Calculated properties

Task: estimate the DFT-LDA result for the tetragonal P42/nmc phase of ZrO2 with selenium on 3.12% of the anion sites (Zr32O62Se2 supercell, zero stress) (remark: the same calculation in r2SCAN+rVV10 missed its lab check; the tetragonal cell is distorted, and is tetragonal only on average; the cell is held, and may deform if free).
Answer: average low-frequency dielectric constant at constant strain 46.0, ε_min^S (static, smallest principal value) 21.7, intermediate principal static dielectric constant at constant strain 44.0 and ε_max^S (static, largest principal value) 72.2

Task: estimate the DFT-LDA result for Al-doped monoclinic Hf0.75Zr0.25O2 (P21/c) with Al on 6.25% of cation sites and charge-compensating vacancies on 1.56% of O sites (fully relaxed, single Hf23Zr7Al2O63 SQS).
Answer: average low-frequency dielectric constant at constant strain 17.6, ε_min^S (static, smallest principal value) 14.7, intermediate principal static dielectric constant at constant strain 18.1 and ε_max^S (static, largest principal value) 19.8

Task: estimate the DFT-LDA result for barium-doped HfO2 in the polar Pca2_1 phase, Ba on 6.25% of cation sites with compensating V_O on 3.12% of O sites ((111)-oriented film at -2% biaxial strain, single Hf30Ba2O62 special quasirandom structure) (remark: not checked against measurements).
Answer: average low-frequency dielectric constant at constant strain 20.8, static dielectric constant normal to the film at fixed strain 22.9, average high-frequency dielectric constant ε_∞ 5.14, static dielectric tensor component ε_11 at fixed strain, with 1 along the long axis a 19.0, b-axis static k value at fixed strain 20.7 and static dielectric constant along the polar c axis at fixed strain 22.9

Q: What does r²SCAN+rVV10 give for cation-anion co-doped m-HfO2 (P21/c), Y on 6.25% of cation sites, H on 3.12% of anion sites (fully relaxed, single Hf30Y2O62H2 SQS)?
A: The average low-frequency dielectric constant at constant strain is 16.9, the ε_min^S (static, smallest principal value) is 14.1, the intermediate principal static dielectric constant at constant strain is 17.6 and the ε_max^S (static, largest principal value) is 19.0.

Task: estimate the r²SCAN result for monoclinic (P21/c) HfO2 with Al on 3.12% of the cation sites, Y on 3.12% of the cation sites and compensating vacancies on 1.56% of the O sites (stress-free, one quasi-random Hf30AlYO63 cell).
Answer: average low-frequency dielectric constant at constant strain 17.7, ε_min^S (static, smallest principal value) 15.2, intermediate principal static dielectric constant at constant strain 18.7 and ε_max^S (static, largest principal value) 19.3

Task: estimate the HSE result for Hf0.25Zr0.75O2:Ti (6.25 cat%) in the monoclinic P21/c phase (fully relaxed, single Zr23Hf7Ti2O64 SQS).
Answer: average low-frequency dielectric constant at constant strain 20.3, ε_min^S (static, smallest principal value) 16.4, intermediate principal static dielectric constant at constant strain 20.8 and ε_max^S (static, largest principal value) 23.5

Q: What does GGA-PBEsol give for a perovskite SrHfO3 supercell of 8 formula units with 1 Hf replaced by W and 1 Sr removed (stress-free P1 cell, most stable ordering found, pseudocubic frame with a ≤ b ≤ c, single-domain state at 0 K, strain held fixed) (remark: the same calculation in r2SCAN+rVV10 missed its lab check; the cell is polar, so this may be a frozen ferroelectric's response)?
A: The average static dielectric constant is 39.0, the static dielectric constant along a is 44.1, the static permittivity in the b direction is 39.2 and the c-axis static dielectric constant is 33.8.

Task: estimate the GGA-PBEsol result for KNbO3 perovskite ((111) film biaxially strained by -2%, R3m structure, pseudo-cubic cell with a ≤ b ≤ c, single domain, clamped at constant strain, 0 K) (remark: the same calculation in r2SCAN+rVV10 missed its lab check; the cell is polar, so this may be a frozen ferroelectric's response).
Answer: average static dielectric constant 56.1, out-of-plane static κ 42.8, static dielectric constant along a 56.1, static permittivity in the b direction 56.1 and c-axis static dielectric constant 56.1

Q: What does GGA-PBEsol give for gallium-doped Hf0.25Zr0.75O2 in the polar Pca2_1 phase, Ga on 12.5% of cation sites with compensating V_O on 3.12% of O sites (fully relaxed, single Zr21Hf7Ga4O62 SQS) (remark: the polar phase is strongly distorted)?
A: The average low-frequency dielectric constant at constant strain is 29.0, the static dielectric tensor component ε_11 at fixed strain, with 1 along the long axis a is 21.5, the b-axis static k value at fixed strain is 29.1 and the static dielectric constant along the polar c axis at fixed strain is 36.3.

Q: What does r²SCAN give for Sc- and H-doped o-ZrO2 (Pca2₁), Sc on 3.12% of cation sites and H on 1.56% of anion sites (fully relaxed, single Zr31ScO63H SQS)?
A: The average low-frequency dielectric constant at constant strain is 25.5, the static dielectric tensor component ε_11 at fixed strain, with 1 along the long axis a is 21.6, the b-axis static k value at fixed strain is 27.3 and the static dielectric constant along the polar c axis at fixed strain is 27.5.

Task: estimate the r²SCAN+rVV10 result for calcium and tantalum co-doped HfO2, monoclinic P21/c polymorph, 6.25% and 12.5% of cation sites respectively (fully relaxed, single Hf26Ta4Ca2O64 SQS).
Answer: average low-frequency dielectric constant at constant strain 18.1, ε_min^S (static, smallest principal value) 14.7, intermediate principal static dielectric constant at constant strain 19.0 and ε_max^S (static, largest principal value) 20.7

Q: What does r²SCAN give for aluminum and vanadium co-doped Hf0.5Zr0.5O2, monoclinic P21/c polymorph, 9.38% and 9.38% of cation sites respectively (fully relaxed, single Hf13Zr13Al3V3O64 SQS)?
A: The average low-frequency dielectric constant at constant strain is 20.8, the ε_min^S (static, smallest principal value) is 16.3, the intermediate principal static dielectric constant at constant strain is 22.0 and the ε_max^S (static, largest principal value) is 24.1.